Computed values

According to r2SCAN, Ti2V5Al (space group #123) has a V/N of 15.3 A^3/atom.
According to r2SCAN, Cs3MgInSn3 (space group P21/m) has a V/N of 46.7 A^3/atom.
According to r2SCAN+rVV10, Pt2CrO7 (space group #14) has a V/N of 10.6 A^3/atom.
At the r2SCAN level, Ta5N3 (space group Pca21) shows a V/N of 12.7 A^3/atom.
At the r2SCAN level, GeTaO4 (space group #15) shows a V/N of 11.6 A^3/atom.
At the r2SCAN+rVV10 level, Sc2Se3 (space group R-3c) shows a V/N of 24.0 A^3/atom.
At the r2SCAN+U+rVV10 level, GeW2O7 (space group #2) shows a V/N of 12.6 A^3/atom.
At the r2SCAN level, AgAu2AsS4 (space group #121) shows a V/N of 22.3 A^3/atom.
At the r2SCAN level, Cs2AuBi (space group #11) shows a V/N of 45.8 A^3/atom.
According to r2SCAN, ScAg2Sn (space group #194) has a V/N of 20.4 A^3/atom.
At the r2SCAN+U level, Fe2(O2)(P2O7) (space group #15) shows a V/N of 15.2 A^3/atom.
At the HSE06 level, Ni2PdF6 (space group #136) shows a V/N of 12.2 A^3/atom.
According to OFR2, Ti3V2Os3 (space group #166) has a V/N of 14.2 A^3/atom.
According to HSE06, MgRu2O6 (space group P42/mnm) has a V/N of 10.5 A^3/atom.
According to r2SCAN+rVV10, SnMo2Se5 (space group #14) has a V/N of 22.7 A^3/atom.
At the r2SCAN level, Ga2MoO6 (space group #60) shows a V/N of 10.5 A^3/atom.
At the r2SCAN level, FeCoIrPt (space group P4/mmm) shows a V/N of 13.3 A^3/atom.
According to r2SCAN, LiCo2Rh (space group #164) has a V/N of 12.5 A^3/atom.
According to r2SCAN, La2Cr2B3 (space group R-3m) has a V/N of 16.8 A^3/atom.
According to r2SCAN+rVV10, Cu2NiWS6 (space group #4) has a V/N of 19.2 A^3/atom.
At the r2SCAN level, V2AuGe (space group P-1) shows a V/N of 15.0 A^3/atom.
According to r2SCAN, YZn4Ge2 (space group #55) has a V/N of 18.2 A^3/atom.
According to r2SCAN, LiAg2F6 (space group C2/c) has a V/N of 12.8 A^3/atom.
According to r2SCAN+rVV10, NiSnSb2S6 (space group #14) has a V/N of 20.9 A^3/atom.